With PET-OMat-S+D3(BJ) (machine-learned potential), we obtain for Cd2MgS2Te in Imm2 (remark: without LO-TO splitting) a highest phonon wavenumber at q = 0 (without LO–TO splitting) of 351 cm-1.
Calculations on GaIn3As4 in P2/m (at 3 GPa) with PET-OMAD-S (machine-learned potential) (remark: without LO-TO splitting) yield a highest phonon wavenumber at q = 0 (without LO–TO splitting) of 203 cm-1.
With PBEsol+D3, we obtain for Pb2Hg2Se3Te in R3m a calculated bandgap energy of 0.39 eV.
With HSE06+D3, we obtain for NiO2 in P6_3mc ((0001)-plane biaxial strain: -0.75%) a calculated smallest direct gap of 2.914 eV, a ΔE vs. the undeformed cell of 1.722 meV/atom and an average in-plane stress (σ_xx + σ_yy)/2 (tensile > 0) of -3.663 GPa.
With r2SCAN+rVV10, we obtain for PbBrI in P21/m (+2% biaxial strain in the (100) plane) a minimum optical phonon frequency ω_min at the Γ point (imaginary modes negative) of 11.00 cm-1.
Calculations on Sr3CaPt6Cu2 in R3m with DFT (r2SCAN) yield a formation energy per atom of -0.80 eV/atom.
With AM05, we obtain for SrCaPt3Zn in R3m a volume of 18.7 Å3/atom.
With DFT (r2SCAN), we obtain for Ba3SrGa4Si4 in P-6m2 (-2.25% [0001] uniaxial strain) a D(E) averaged from about 0.4 eV below to about 0.4 eV above E_F of 0.403 states/eV per atom, a ΔE vs. the undeformed cell of 3.486 meV/atom and a uniaxial stress (tension positive) of -1.884 GPa.
Calculations on LiCo2Si in Fm-3m with hybrid DFT (HSE06) yield a D(E) averaged from about 0.2 eV below to about 0.2 eV above E_F of 0.242 states/eV per atom and a Fermi-surface average of v_F of 8.385 10⁵ m/s.
With hybrid DFT (HSE06), we obtain for Sr3Al2As3P in C2 (+1.2% [100] uniaxial strain) a calculated bandgap energy of 1.84 eV.
Calculations on Ti2GaS in R3m with DFT (PBEsol) yield a D(E) averaged from about 0.2 eV below to about 0.2 eV above E_F of 0.752 states/eV per atom, a Fermi-surface average of v_F of 2.587 10⁵ m/s, a shear modulus (VRH average) of 63.23 GPa, a Young's modulus (Voigt–Reuss–Hill average) of 161.7 GPa, a second-order elastic constant C11 of 186.3 GPa and a second-order elastic constant C12 of 72.57 GPa.
With HSE06+D3, we obtain for H3SBr in R3m a unit cell dimension a of 5.490 Å, a lattice parameter c of 9.072 Å, a density of 2.418 g/cm³, an average nearest-neighbor distance ⟨d_NN⟩ of 1.556 Å and an average bond length from Br to its 3 closest atoms of 2.244 Å.